Calculated properties

* wurtzite gallium mononitride, As–Mn defect pair (As_N–Mn_Ga), charge +1, spin 3/2, about Cs symmetry, nucleus: Ga with 4 N at 1.94 to 1.99 Å, 3.19 Å from the atom with the most spin, mean of 2 alike: PBEsol on HSE06 geometries ⁶⁹Ga quadrupole coupling constant 11.4 MHz, Voronoi spin population of the atom 0.005 electrons
* β-gallia, Cd replacing Ga, charge +1, spin 1, on the Ga site with 6 O at a mean 2.00 Å, about Cs symmetry, nucleus: Ga with 4 O at 1.82 to 1.88 Å, 1.88 Å from the atom with the most spin, mean of 2 alike: HSE06 ⁶⁹Ga quadrupole coupling constant 17.8 MHz, η 0.38, Voronoi spin population of the atom -0.004 electrons, local s-channel spin population (PAW-sphere projection) -0.003 electrons, atomic p spin population ρp (PAW sphere) -0.006 electrons, d-projected spin magnetization within the atom's PAW sphere 0.005 electrons